| compound | symmetry | case | theory | typical dNN(W–W) [Å] | typical nearest-neighbor distance from W to Rh [Å] | typical nearest-neighbor distance from W to Al [Å] | typical dNN(Rh–Rh) [Å] | typical nearest-neighbor distance from Rh to Al [Å] | typical dNN(Al–Al) [Å] |
|---|---|---|---|---|---|---|---|---|---|
| RhAl | Pm-3m | W randomly substituted for Rh, 24% of Rh sites, equivalent to 11.8 per 100 total lattice sites | PBEsol | 2.56 | 3.00 | 2.60 | 2.96 | 2.53 | 2.90 |